Computed values

aqueous cleavage of the Sb-O bond of Sb(OH)2-OSb(OH)2 (a cluster model of the native oxide of a III-V compound of Sb) by acid hydrolysis with H3O⁺, 3 additional explicit H₂O, etchant at 1 mol L⁻¹, associative reaction path
functional: ωB97M-V/C-PCM//B3LYP-D4
remark: this method missed its lab check; in ωB97M-V/SMD it lies below a neighboring minimum, so is no barrier from that side; probably too high, as the hydronium must stay beside the bond
ΔG‡(TS1) vs. separated reactants (Sb–O formation, 25 °C): 28.6 kJ mol⁻¹

non-crystalline In-Zn oxide of metal composition In:Zn = 1:5, Zn atom (bonded to 4 O; 3.90 Å from the defect) at an O vacancy holding one H (charge +1; as H on metal; the missing O was bonded to 1 In and 3 Zn; nearest metals Zn at 1.9 Å, Zn at 2.0 Å, In at 2.4 Å, Zn at 2.8 Å and Zn at 3.1 Å)
functional: r2SCAN meta-GGA
remark: such values missed their lab check; a learned potential made the glass; the sign means little, as η is near 1
⁶⁷Zn quadrupolar coupling constant C_Q: 15.6 MHz
quadrupolar asymmetry parameter ηQ: 0.92